First-principles data

PtMn (space group P4/mmm) by DFT-r2SCAN → DOS within ~0.4 eV of EF 0.260 states/eV per atom, DOS spin polarization near EF -7.08 %, largest atomic spin magnetic moment 4.090 μ_B; vs measured: ordered moment = 4.3 μB (for Mn, atomically ordered)
AuAg9InSn (space group P4mm), neutral Ag vacancy (next to 8 Ag and 4 Au), 24-atom cell by DFT-r2SCAN → DOS within ~0.4 eV of EF 0.299 states/eV per atom
Cd4Mg3 (space group C2/m) by DFT (LDA) → DOS within ~0.4 eV of EF 0.364 states/eV per atom
HfZr2Ti3H6 (space group Pm) by DFT-PBE → DOS within ~0.4 eV of EF 0.619 states/eV per atom, energy relative to the composition-weighted average of ZrTiH2 and HfTiH2 in their Pm forms 1.187 meV per atom
AuCu4Y (space group F-43m), neutral Y vacancy defect (Vac_Y), supercell of 24 atoms by revPBE → DOS within ~0.4 eV of EF 0.470 states/eV per atom
GaHf2Sb3 (space group P-4m2), neutral Hf vacancy defect (Vac_Hf), supercell of 24 atoms by DFT-PBE → DOS within ~0.4 eV of EF 0.430 states/eV per atom
cubic rhenium trioxide by rSCAN (remark: doubtful) → DOS within ~0.4 eV of EF 0.225 states/eV per atom
C4Ti3W (space group R-3m), vanadium substitutional on Ti (site 1 of 2), with 16.7% vanadium by DFT-r2SCAN → DOS within ~0.4 eV of EF 0.322 states/eV per atom
tungsten mononitride (WN) (space group P63mc), (10-10) slab, 7.6 Å thick film by DFT-PBE → DOS within ~0.4 eV of EF 0.593 states/eV per atom
bismuth arsenide (BiAs) (space group C2/m) by DFT-PBE → DOS within ~0.4 eV of EF 0.229 states/eV per atom
SRO (SrRuO3) (space group Imma), Cl substitutional on O (Cl_O) (4-fold site), with 8.33% chlorine by DFT-PBE → DOS within ~0.4 eV of EF 0.560 states/eV per atom, DOS spin polarization near EF -22.77 %, total magnetization of the cell 5.66 μ_B, largest atomic spin magnetic moment 1.284 μ_B
Nb2S3Se5W2 (space group P3m1), Cl substitutional on Se (Cl_Se) (site 3 of 5), with 20% chlorine by DFT (LDA) → DOS within ~0.4 eV of EF 0.230 states/eV per atom